DFT results

[RPBE//rev-vdW-DF2] reaction Pt(CH2)(CH3)(cod)* → Pt(CH3)(cod)* + CH2* on Si-terminated PtSi(011) (axes b < a < c), cod: 1,5-cyclooctadiene: activation barrier relative to the adsorbed reactant = 0.85 eV
[r²SCAN-D4//ωB97X-D3(BJ)] gaseous GaMe2(OH2), name: aquadimethylgallium (remark: not checked against measurements): ionisation energy (vertical) = 6.41 eV, IP_ad = 5.14 eV, VEA = 0.23 eV, adiabatic electron affinity (AEA) with the anion as a loose complex of fragments = 1.03 eV, anion VDE (anion is a weakly bound complex of fragments) = 1.59 eV
[r²SCAN molecular dynamics] Si(100)-(2×1), with one H on each dimer atom, recoil ejection of H from the surface, kick 25° from the outward normal at a random open azimuth to the H atom, which has 1 H-Si bond to the surface and is outermost, 1.18 nm² cell at 0 K, one trajectory after a recoil of 3.866 eV: force on H at 2.46 fs (positive back toward the surface) = 2.80 eV/Å, force on H at 5.25 fs (positive back toward the surface) = 2.17 eV/Å, force on H at 10.78 fs (positive back toward the surface) = 0.53 eV/Å, force on H at 18.32 fs (positive back toward the surface) = 0.16 eV/Å, force on H at 27.14 fs (positive back toward the surface) = 0.05 eV/Å
[r2SCAN] amorphous In-Ga-O with In:Ga = 1:1, In atom (bonded to 4 O; 3.20 Å from the defect) at an O vacancy holding one H (charge +1; as H on metal; the missing O was bonded to 3 In and 1 Ga; nearest metals Ga at 1.9 Å, In at 2.2 Å, In at 2.5 Å, In at 2.8 Å and In at 3.2 Å) (remark: not checked against measurements; a learned potential made the glass; without the cell's charged background, about 0.2 eV higher per unit of positive charge; with the core hole its sign may differ): In 1s binding energy shift in the initial-state approximation, relative to the In mean in the pristine film = 0.29 eV, initial-state indium 1s core-electron binding energy minus that of the same atom without the defect = 0.07 eV